DFT results

WOF3* dissociation to WOF2* + F* at the (110) surface of tungsten by optB88-vdW//rev-vdW-DF2 (remark: the same calculation in rev-vdW-DF2 missed its lab check) -> intrinsic activation energy of the surface step, from the adsorbed reactant 0.77 eV
the reaction cyclo[CH2CH2CH2CHCH]* → cyclo[CH2CH2CHCHCH]* + H* on Cu(111) by r²SCAN+rVV10//rev-vdW-DF2 (remark: the same calculation in rev-vdW-DF2 missed its lab check) -> intrinsic activation energy of the surface step, from the adsorbed reactant 1.10 eV, transition-state energy relative to the gas-phase reactant 0.26 eV
CH3CH2CH2CH2* dissociation to CH3CH2CHCH2* + H* at the (111) surface of rhodium by rev-vdW-DF2 (remark: this method missed its lab check) -> intrinsic activation energy of the surface step, from the adsorbed reactant 0.32 eV
the reaction SiH3CH3* → SiH2CH3* + H* on Co/Si-terminated CoSi(100) by r²SCAN+rVV10//rev-vdW-DF2 (remark: the same calculation in rev-vdW-DF2 missed its lab check; it probably has a faster way to split; the slab's lower magnetic state isn't used) -> intrinsic activation energy of the surface step, from the adsorbed reactant 0.23 eV, transition-state energy relative to the gas-phase reactant -1.25 eV
reaction Si2H6(a) → SiH3SiH2(a) + H(a) on IrSi(011), Si termination, b < a < c axis convention by RPBE//rev-vdW-DF2 (remark: it probably has a faster way to split; the reactant is unbound in this method, so this means little) -> intrinsic activation energy of the surface step, from the adsorbed reactant 0.34 eV
reaction Ru(CH2CHCHCH2)(PhEt)* → Ru(CH2CHCHCH2)* + PhEt* on Ru(0001) precovered with 7.5 NH per nm², 1.59 nm² cell, PhEt: ethylbenzene by rev-vdW-DF2 (remark: this method missed its lab check on clean surfaces' barriers; the saddle is mainly another motion than the bond's breaking) -> intrinsic activation energy of the surface step, from the adsorbed reactant 0.46 eV, transition-state energy relative to the gas-phase reactant -0.63 eV, change in transition-state energy from the clean surface, with both energies relative to the gas 2.64 eV
bond-breaking step that turns adsorbed N(CH3)2 into adsorbed CH3NCH2 plus hydrogen adatom on Al/Co-terminated CoAl(110) by optB88-vdW//rev-vdW-DF2 (remark: the same calculation in rev-vdW-DF2 missed its lab check) -> intrinsic activation energy of the surface step, from the adsorbed reactant 0.38 eV
the reaction SiH2N(C(CH3)(NCH3))(CH3)* → SiHN(C(CH3)(NCH3))(CH3)* + H* on Co(0001) by RPBE//rev-vdW-DF2 -> intrinsic activation energy of the surface step, from the adsorbed reactant 0.57 eV
reaction NiCp2* → Ni(Cp)* + (Cp)* on Ni/Si-terminated NiSi(111) by RPBE//rev-vdW-DF2 (remark: the saddle has no imaginary mode on a rigid slab; the saddle is mainly another motion than the bond's breaking) -> intrinsic activation energy of the surface step, from the adsorbed reactant 1.57 eV, transition-state energy relative to the gas-phase reactant 0.90 eV
cleavage of iodine from surface-bound SiClI2, with SiClI and I both staying adsorbed, on TaSi2(10-12) terminated by silicon by r²SCAN+rVV10//rev-vdW-DF2 (remark: the same calculation in rev-vdW-DF2 missed its lab check) -> intrinsic activation energy of the surface step, from the adsorbed reactant 0.08 eV
reaction AlCpCl* → AlCl* + (Cp)* on Al-terminated Al3Ta(110) by rev-vdW-DF2 (remark: this method missed its lab check) -> intrinsic activation energy of the surface step, from the adsorbed reactant 0.74 eV
dissociation of adsorbed AlH2(N(CH3)2) into adsorbed AlH2 and adsorbed N(CH3)2 on Al/Ir-terminated IrAl(110) by rev-vdW-DF2 (remark: this method missed its lab check; a bond is so stretched that an adsorbate may be little more than its pieces) -> intrinsic activation energy of the surface step, from the adsorbed reactant 0.98 eV
the reaction Ir(CH2CHCH)* → Ir* + CH2CHCH* on Ir(211) by RPBE//rev-vdW-DF2 -> intrinsic activation energy of the surface step, from the adsorbed reactant 0.78 eV
elementary step CH3CCHCCH* + * → CH3CCH* + CHC* on Si-terminated NiSi2(111) by rev-vdW-DF2 (remark: this method missed its lab check) -> intrinsic activation energy of the surface step, from the adsorbed reactant 1.93 eV
Mo(CH2CHCH2)(CH2CHCH)* → Mo(CH2CHCH2)* + CH2CHCH* on Mo(110) by rev-vdW-DF2 (remark: this method missed its lab check; the barrier may be too low, as DFT didn't follow the whole path) -> intrinsic activation energy of the surface step, from the adsorbed reactant 0.90 eV
reaction SiHCl3(a) → SiCl3(a) + H(a) on PtSi(011), Si termination, b < a < c axis convention by rev-vdW-DF2 (remark: this method missed its lab check) -> intrinsic activation energy of the surface step, from the adsorbed reactant 0.31 eV, transition-state energy relative to the gas-phase reactant -0.07 eV
the reaction SiHCH2CHCH2* → SiCH2CHCH2* + H* on Ni-terminated δ-Ni2Si(100) (axes b < a < c) by RPBE//rev-vdW-DF2 -> intrinsic activation energy of the surface step, from the adsorbed reactant 0.20 eV
elementary step CH3N(CH3)CH2CH(CH2)O* + * → CH3N(CH3)CH2CHCH2* + O* on θ-CuAl2(001) with Al termination by optB88-vdW//rev-vdW-DF2 (remark: the same calculation in rev-vdW-DF2 missed its lab check; the surface itself rearranges) -> intrinsic activation energy of the surface step, from the adsorbed reactant 0.32 eV
reaction HBr* → Br* + H* on Si-terminated C54-TiSi2(111) by rev-vdW-DF2 (remark: this method missed its lab check; the saddle is mainly another motion than the bond's breaking) -> intrinsic activation energy of the surface step, from the adsorbed reactant 0.00 eV, transition-state energy relative to the gas-phase reactant -0.26 eV
the reaction Al(N(CH3)2)Cl* → Al(N(CH3)2)* + Cl* on Al-terminated Al3Ti(110) by RPBE//rev-vdW-DF2 (remark: the top lies below the separated reactants or products) -> intrinsic activation energy of the surface step, from the adsorbed reactant 0.85 eV
the reaction CHNH2* → CHNH* + H* on Mo/Si-terminated tetragonal MoSi2(110) by optB88-vdW//rev-vdW-DF2 (remark: the same calculation in rev-vdW-DF2 missed its lab check) -> intrinsic activation energy of the surface step, from the adsorbed reactant 0.98 eV
carbon-depositing step CCN* → CN* + C* on mixed aluminum/scandium-terminated Al3Sc(111) by r²SCAN+rVV10//rev-vdW-DF2 (remark: the same calculation in rev-vdW-DF2 missed its lab check) -> intrinsic activation energy of the surface step, from the adsorbed reactant 1.62 eV
the reaction NbH2* → NbH* + H* on Si-terminated NbSi2(10-12) by optB88-vdW//rev-vdW-DF2 (remark: the same calculation in rev-vdW-DF2 missed its lab check; the surface itself rearranges) -> intrinsic activation energy of the surface step, from the adsorbed reactant 0.47 eV
the reaction Ru(CO)* → Ru* + CO* on Ru/Si-terminated CsCl-type RuSi(110) by r²SCAN+rVV10//rev-vdW-DF2 (remark: the same calculation in rev-vdW-DF2 missed its lab check) -> intrinsic activation energy of the surface step, from the adsorbed reactant 0.52 eV
the reaction C2H6* → 2 CH3* on Si-terminated CoSi2(111) by rev-vdW-DF2 (remark: this method missed its lab check; only an estimate, as no saddle converged) -> intrinsic activation energy of the surface step, from the adsorbed reactant 2.34 eV, transition-state energy relative to the gas-phase reactant 2.14 eV
bond-breaking step that turns adsorbed AlClI3 into adsorbed AlClI2 plus iodine adatom on Al/Ni-terminated NiAl(110) by rev-vdW-DF2 (remark: this method missed its lab check; an adsorbate has partly split; the saddle has no imaginary mode on a rigid slab) -> intrinsic activation energy of the surface step, from the adsorbed reactant 0.00 eV
the reaction Ta(CH3O)2(NH3)* → Ta(CH3OH)(CH3O)(NH2)* on N-terminated ε-TaN(10-11) by RPBE//rev-vdW-DF2 -> intrinsic activation energy of the surface step, from the adsorbed reactant 1.24 eV
TiF4(ads) → TiF3(ads) + F(ads) on Al-terminated γ-TiAl(110) by r²SCAN+rVV10//rev-vdW-DF2 (remark: the same calculation in rev-vdW-DF2 missed its lab check; the slab's lower magnetic state isn't used) -> intrinsic activation energy of the surface step, from the adsorbed reactant 1.24 eV, transition-state energy relative to the gas-phase reactant -1.65 eV
cleavage of iodine from surface-bound SiFI, with SiF and I both staying adsorbed, on Mo3Si(110) terminated by silicon by r²SCAN+rVV10//rev-vdW-DF2 (remark: the same calculation in rev-vdW-DF2 missed its lab check) -> intrinsic activation energy of the surface step, from the adsorbed reactant 0.22 eV
the reaction SiH2N(C(CH3)(NCH3))(CH3)* → SiHN(C(CH3)(NCH3))(CH3)* + H* on Ni(111) by rev-vdW-DF2 (remark: this method missed its lab check) -> intrinsic activation energy of the surface step, from the adsorbed reactant 0.06 eV
CHC* dissociation to C2* + H* at the (111) surface of platinum by rev-vdW-DF2 (remark: this method missed its lab check) -> intrinsic activation energy of the surface step, from the adsorbed reactant 1.53 eV